Computed values

Task: estimate the r²SCAN result for the 197Au Mössbauer spectrum of Ba13Au2 (space group P-1).
Answer: ΔE_Q(Au) -0.52 mm/s, Au-site V_zz -4.42 ×10²¹ V/m² and Au quadrupolar asymmetry parameter η_Q 0.83

Q: What does r²SCAN give for the 197Au Mössbauer spectrum of BaAuZn (space group P63/mmc)?
A: The ΔE_Q(Au) is 2.78 mm/s, the Au-site V_zz is 26.2 ×10²¹ V/m² and the Au quadrupolar asymmetry parameter η_Q is 0.00.

Task: estimate the r²SCAN result for 193Ir Mössbauer spectroscopy of Ag₂PdIrF₈ (space group P-1, no. 2).
Answer: ΔE_Q(Ir) -3.68 mm/s, Ir-site V_zz -23.5 ×10²¹ V/m² and Ir quadrupolar asymmetry parameter η_Q 0.31

Q: What does r²SCAN give for the 197Au Mössbauer spectrum of Sr2Pt3AuSn4 (space group P-4m2)?
A: The ΔE_Q(Au) is 0.35 mm/s, the Au-site V_zz is 3.29 ×10²¹ V/m² and the Au quadrupolar asymmetry parameter η_Q is 0.00.

Task: estimate the r²SCAN result for 197Au Mössbauer spectroscopy of AgNiAuO₄ (space group Imma, no. 74).
Answer: ΔE_Q(Au) -1.14 mm/s, Au-site V_zz -9.52 ×10²¹ V/m² and Au quadrupolar asymmetry parameter η_Q 0.91

Task: estimate the r2SCAN+rVV10 result for 197Au Mössbauer spectroscopy of Ba₂Au₂Bi (space group Immm, no. 71).
Answer: ΔE_Q(Au) 4.02 mm/s, Au-site V_zz 37.2 ×10²¹ V/m² and Au quadrupolar asymmetry parameter η_Q 0.35

Q: What does r²SCAN give for 197Au Mössbauer spectroscopy of Ag₇Au₃Al (space group P3m1, no. 156)?
A: The ΔE_Q(Au) is 1.41 mm/s, the Au-site V_zz is 11.5 ×10²¹ V/m² and the Au quadrupolar asymmetry parameter η_Q is 1.

Q: What does r²SCAN give for the 193Ir Mössbauer spectrum of BaIr3Zn2 (space group P6/mmm)?
A: The ΔE_Q(Ir) is -3.74 mm/s, the Ir-site V_zz is -24.0 ×10²¹ V/m² and the Ir quadrupolar asymmetry parameter η_Q is 0.24.

Q: What does r²SCAN give for 197Au Mössbauer spectroscopy of Ba₂AuIn (space group P4/mmm, no. 123)?
A: The ΔE_Q(Au) is 0.83 mm/s, the Au-site V_zz is 7.83 ×10²¹ V/m² and the Au quadrupolar asymmetry parameter η_Q is 0.00.

Task: estimate the r²SCAN result for 197Au Mössbauer spectroscopy of IrAu₂Sn₄ (space group C2/m, no. 12).
Answer: ΔE_Q(Au) -2.18 mm/s, Au-site V_zz -20.4 ×10²¹ V/m² and Au quadrupolar asymmetry parameter η_Q 0.18

Task: estimate the r²SCAN result for 197Au Mössbauer spectroscopy of Nb₄Au (space group Fmmm, no. 69).
Answer: ΔE_Q(Au) -1.92 mm/s, Au-site V_zz -16.3 ×10²¹ V/m² and Au quadrupolar asymmetry parameter η_Q 0.84

Q: What does r²SCAN give for 197Au Mössbauer spectroscopy of Y₂AuC (space group P6₃/mmc, no. 194)?
A: The ΔE_Q(Au) is 1.68 mm/s, the Au-site V_zz is 15.9 ×10²¹ V/m² and the Au quadrupolar asymmetry parameter η_Q is 0.00.

Q: What does r²SCAN give for 197Au Mössbauer spectroscopy of CuAuGa₂S₄ (space group I-4, no. 82)?
A: The ΔE_Q(Au) is 0.36 mm/s, the Au-site V_zz is 3.40 ×10²¹ V/m² and the Au quadrupolar asymmetry parameter η_Q is 0.00.

Task: estimate the r²SCAN result for 193Ir Mössbauer spectroscopy of AgCuIrO₄ (space group Imma, no. 74).
Answer: ΔE_Q(Ir) 2.68 mm/s, Ir-site V_zz 16.0 ×10²¹ V/m² and Ir quadrupolar asymmetry parameter η_Q 0.74

Q: What does r²SCAN give for the 193Ir Mössbauer spectrum of Fe2NiIr (space group Cmmm)?
A: The ΔE_Q(Ir) is -1.80 mm/s, the Ir-site V_zz is -10.9 ×10²¹ V/m² and the Ir quadrupolar asymmetry parameter η_Q is 0.66.

Q: What does r²SCAN give for 193Ir Mössbauer spectroscopy of YHfTiIr₂ (space group I-4m2, no. 119)?
A: The ΔE_Q(Ir) is -2.65 mm/s, the Ir-site V_zz is -17.1 ×10²¹ V/m² and the Ir quadrupolar asymmetry parameter η_Q is 0.19.

Q: What does r²SCAN give for the 193Ir Mössbauer spectrum of Sr4IrIn (space group C2/c)?
A: The ΔE_Q(Ir) is -4.62 mm/s, the Ir-site V_zz is -29.8 ×10²¹ V/m² and the Ir quadrupolar asymmetry parameter η_Q is 0.16.

Q: What does r²SCAN give for the 197Au Mössbauer spectrum of Li8AuIn2 (space group R-3m)?
A: The ΔE_Q(Au) is 1.17 mm/s, the Au-site V_zz is 11.0 ×10²¹ V/m² and the Au quadrupolar asymmetry parameter η_Q is 0.00.

Q: What does r2SCAN+rVV10 give for the 197Au Mössbauer spectrum of LaMgAuTe3 (space group P21/m)?
A: The ΔE_Q(Au) is 0.90 mm/s, the Au-site V_zz is 8.21 ×10²¹ V/m² and the Au quadrupolar asymmetry parameter η_Q is 0.48.

Q: What does r²SCAN give for the 193Ir Mössbauer spectrum of Sc2MgIr4Al (space group P4/mmm)?
A: The ΔE_Q(Ir) is -0.49 mm/s, the Ir-site V_zz is -2.94 ×10²¹ V/m² and the Ir quadrupolar asymmetry parameter η_Q is 0.76.

Q: What does r²SCAN give for 193Ir Mössbauer spectroscopy of Ho₅Ir₂ (space group C2/c, no. 15)?
A: The ΔE_Q(Ir) is 3.37 mm/s, the Ir-site V_zz is 21.3 ×10²¹ V/m² and the Ir quadrupolar asymmetry parameter η_Q is 0.39.

Q: What does r²SCAN give for 197Au Mössbauer spectroscopy of Ca₂Cu₄AuGe₃ (space group P-4m2, no. 115)?
A: The ΔE_Q(Au) is 1.61 mm/s, the Au-site V_zz is 15.2 ×10²¹ V/m² and the Au quadrupolar asymmetry parameter η_Q is 0.00.

Q: What does r2SCAN+rVV10 give for 197Au Mössbauer spectroscopy of Cs₃Au₃Bi₂ (space group R-3m, no. 166)?
A: The ΔE_Q(Au) is -4.32 mm/s, the Au-site V_zz is -40.5 ×10²¹ V/m² and the Au quadrupolar asymmetry parameter η_Q is 0.20.

Q: What does r²SCAN give for 193Ir Mössbauer spectroscopy of CdIr₂F₁₂ (space group C2/c, no. 15)?
A: The ΔE_Q(Ir) is 5.86 mm/s, the Ir-site V_zz is 36.9 ×10²¹ V/m² and the Ir quadrupolar asymmetry parameter η_Q is 0.42.

Q: What does r²SCAN give for 193Ir Mössbauer spectroscopy of LaMgIrSi₂ (space group I-4m2, no. 119)?
A: The ΔE_Q(Ir) is -1.33 mm/s, the Ir-site V_zz is -8.62 ×10²¹ V/m² and the Ir quadrupolar asymmetry parameter η_Q is 0.00.

Task: estimate the r²SCAN result for 197Au Mössbauer spectroscopy of CaAuGa₃ (space group Cmcm, no. 63).
Answer: ΔE_Q(Au) -1.49 mm/s, Au-site V_zz -13.8 ×10²¹ V/m² and Au quadrupolar asymmetry parameter η_Q 0.33

Task: estimate the r²SCAN result for the 193Ir Mössbauer spectrum of La2Ni3IrGe4 (space group P4mm).
Answer: ΔE_Q(Ir) -0.80 mm/s, Ir-site V_zz -5.20 ×10²¹ V/m² and Ir quadrupolar asymmetry parameter η_Q 0.00

Q: What does r2SCAN+rVV10 give for the 197Au Mössbauer spectrum of Na2AuBi (space group Cmcm)?
A: The ΔE_Q(Au) is -3.88 mm/s, the Au-site V_zz is -33.8 ×10²¹ V/m² and the Au quadrupolar asymmetry parameter η_Q is 0.72.

Task: estimate the r2SCAN+rVV10 result for 197Au Mössbauer spectroscopy of TlAuBr₃ (space group Cmc2₁, no. 36).
Answer: ΔE_Q(Au) -2.27 mm/s, Au-site V_zz -21.4 ×10²¹ V/m² and Au quadrupolar asymmetry parameter η_Q 0.01

Q: What does r²SCAN give for 197Au Mössbauer spectroscopy of Ta₈Au (space group I4/mmm, no. 139)?
A: The ΔE_Q(Au) is 0.76 mm/s, the Au-site V_zz is 7.13 ×10²¹ V/m² and the Au quadrupolar asymmetry parameter η_Q is 0.00.

Task: estimate the r2SCAN+rVV10 result for 197Au Mössbauer spectroscopy of Cs₆AuH₃F₂ (space group C2/m, no. 12).
Answer: ΔE_Q(Au) 0.27 mm/s, Au-site V_zz 2.39 ×10²¹ V/m² and Au quadrupolar asymmetry parameter η_Q 0.55

Task: estimate the r²SCAN result for 193Ir Mössbauer spectroscopy of La₃Ir₂Si₄ (space group C2/m, no. 12).
Answer: ΔE_Q(Ir) 2.14 mm/s, Ir-site V_zz 13.0 ×10²¹ V/m² and Ir quadrupolar asymmetry parameter η_Q 0.64